First-principles data

* Mn-substituted SiGe (F-43m, 3.12% Mn occupancy on the Ge site, 7.3×10²⁰ cm⁻³), neutral dopants arranged periodically in an ordered alloy, fixed undoped r2SCAN cell, without spin-orbit interaction: TASK on r2SCAN geometries (remark: not checked against measurements; its carriers are neither clearly free nor bound; the valence band edge is ill-defined) change in energy with doping of the lowest level split from the top of the valence band, for majority spin -0.493 eV, spectral weight, lowest split VBM level (majority spin) 40 %, ΔE on doping, 2nd-lowest split VBM level (majority spin) 0.580 eV, share of the valence-band-edge spectral weight in its second-lowest split component (majority spin) 58 %
* InGaZnO₄ in the R3m structure with 25% Ge occupancy of the Zn positions (dopant density 3.1×10²¹ cm⁻³), Ga and Zn on separate crystal planes, periodically arranged neutral dopants, cell fixed to the undoped r2SCAN one, site point group m, spin-orbit interaction omitted: HSE06 on r2SCAN geometries (remark: not checked against measurements; the host is distorted throughout the cell; the valence band edge is ill-defined) energy shift upon doping of the lowest component of the split valence band maximum -1.132 eV, spectral weight carried by the lowest component of the split valence band maximum 10 %, energy shift upon doping of the second-lowest component of the split valence band maximum -0.332 eV, spectral weight of the second-lowest sublevel of the split valence band edge 14 %, doping-induced shift of the third-lowest level into which the valence band edge splits 0.101 eV, spectral weight of the third-lowest level into which the valence band edge splits 10 %
* heavily calcium-doped GaN (P63mc, 2.78% of the gallium replaced, 1.2×10²¹ dopant atoms/cm³), non-SOC calculation, ordered array of neutral impurities, host at its undoped r2SCAN lattice constants: r2SCAN (remark: not checked against measurements; its carriers are neither clearly free nor bound; the valence band edge is ill-defined) dopant-induced shift ΔE of the lowest-lying sublevel of the minority-spin valence-band edge -0.110 eV, spectral weight of the lowest-energy component of the split valence band maximum in the minority-spin channel 48 %, shift of the second-lowest minority-spin VBM-derived level upon doping 0.164 eV, minority-spin spectral weight of the second-lowest VBM sublevel 48 %
* SiGe (F-43m) with Mn on 1.56% of the Ge sites (3.7×10²⁰ cm⁻³), ordered alloy, periodic array of neutral dopants, at the undoped r2SCAN lattice, no spin-orbit coupling: TASK on r2SCAN geometries (remark: not checked against measurements; its carriers are neither clearly free nor bound; the valence band edge is ill-defined) change in energy with doping of the lowest level split from the top of the valence band, for majority spin -0.241 eV, spectral weight, lowest split VBM level (majority spin) 55 %, ΔE on doping, 2nd-lowest split VBM level (majority spin) 0.490 eV, share of the valence-band-edge spectral weight in its second-lowest split component (majority spin) 43 %
* Mg-substituted AlAs (F-43m, 1.56% Mg occupancy on the Al site, 3.4×10²⁰ cm⁻³), non-SOC calculation, ordered array of neutral impurities, host at its undoped r2SCAN lattice constants: r2SCAN (remark: not checked against measurements) energy shift upon doping of the lowest component of the split valence band maximum -0.267 eV, spectral weight carried by the lowest component of the split valence band maximum 10 %, energy shift upon doping of the second-lowest component of the split valence band maximum 0.056 eV, spectral weight of the second-lowest sublevel of the split valence band edge 90 %
* Pb-doped 3C-SiC (F-43m, 7.6×10²⁰ cm⁻³, 1.56% of C sites substituted), non-SOC calculation, ordered array of neutral impurities, host at its undoped r2SCAN lattice constants: TASK on r2SCAN geometries (remark: not checked against measurements) energy shift upon doping of the lowest component of the split valence band maximum -0.134 eV, spectral weight carried by the lowest component of the split valence band maximum 85 %, energy shift upon doping of the second-lowest component of the split valence band maximum 1.293 eV, spectral weight of the second-lowest sublevel of the split valence band edge 11 %
* In-doped Si (Fd-3m, 3.9×10²⁰ cm⁻³, 0.781 at.% substitutional In), non-SOC calculation, ordered array of neutral impurities, host at its undoped r2SCAN lattice constants: HSE06 on r2SCAN geometries (remark: not checked against measurements) energy shift upon doping of the lowest component of the split valence band maximum -0.349 eV, spectral weight carried by the lowest component of the split valence band maximum 22 %, energy shift upon doping of the second-lowest component of the split valence band maximum 0.172 eV, spectral weight of the second-lowest sublevel of the split valence band edge 76 %
* substitutionally Sb-doped Zn₂SnO₄ (P₄₁₂₂) (12.5% of Zn sites, 3.1×10²¹ cm⁻³), periodic supercell, dopant charge state q = 0, site next to 4 O, undoped r2SCAN cell parameters, site point group 2, SOC not included: TASK on r2SCAN geometries (remark: not checked against measurements) energy shift upon doping of the lowest component of the split valence band maximum -0.233 eV, spectral weight carried by the lowest component of the split valence band maximum 23 %, energy shift upon doping of the second-lowest component of the split valence band maximum -0.026 eV, spectral weight of the second-lowest sublevel of the split valence band edge 12 %, doping-induced shift of the third-lowest level into which the valence band edge splits 0.019 eV, spectral weight of the third-lowest level into which the valence band edge splits 44 %
* heavily arsenic-doped ZnO (P63mc, 6.25% of the zinc replaced, 2.6×10²¹ dopant atoms/cm³), neutral dopants repeated periodically, r2SCAN lattice constants of the undoped host, site symmetry m (C_s), SOC neglected: HSE06 on r2SCAN geometries (remark: not checked against measurements) energy shift upon doping of the lowest component of the split valence band maximum -0.067 eV, spectral weight carried by the lowest component of the split valence band maximum 21 %, energy shift upon doping of the second-lowest component of the split valence band maximum -0.011 eV, spectral weight of the second-lowest sublevel of the split valence band edge 46 %
* substitutionally Ti-doped Zn₂SnO₄ (P₄₁₂₂) (12.5% of Zn sites, 3.1×10²¹ cm⁻³), charge-neutral periodic doping, site bonded to 6 oxygen atoms, cell fixed to the undoped r2SCAN lattice, no spin-orbit interaction: TASK on r2SCAN geometries (remark: not checked against measurements; dopant states pin the Fermi level, so the carrier count is an estimate; the valence band edge is ill-defined) dopant-induced shift ΔE of the lowest-lying sublevel of the minority-spin valence-band edge -0.126 eV, spectral weight of the lowest-energy component of the split valence band maximum in the minority-spin channel 46 %, shift of the second-lowest minority-spin VBM-derived level upon doping 0.021 eV, minority-spin spectral weight of the second-lowest VBM sublevel 27 %
* ZnTe (F-43m) with a substitutional antimony concentration of 1.1×10²¹ cm⁻³ (6.25% of the tellurium sublattice), non-SOC calculation, ordered array of charge-neutral dopants, undoped r2SCAN+rVV10 cell parameters: r2SCAN (remark: not checked against measurements) energy shift upon doping of the lowest component of the split valence band maximum -0.566 eV, spectral weight carried by the lowest component of the split valence band maximum 12 %, energy shift upon doping of the second-lowest component of the split valence band maximum 0.237 eV, spectral weight of the second-lowest sublevel of the split valence band edge 87 %
* Sn-substituted InAs (F-43m, 3.12% Sn occupancy on the As site, 5.6×10²⁰ cm⁻³), non-SOC calculation, ordered array of charge-neutral dopants, undoped r2SCAN+rVV10 cell parameters: r2SCAN (remark: not checked against measurements) energy shift upon doping of the lowest component of the split valence band maximum -0.457 eV, spectral weight carried by the lowest component of the split valence band maximum 18 %, energy shift upon doping of the second-lowest component of the split valence band maximum 0.192 eV, spectral weight of the second-lowest sublevel of the split valence band edge 80 %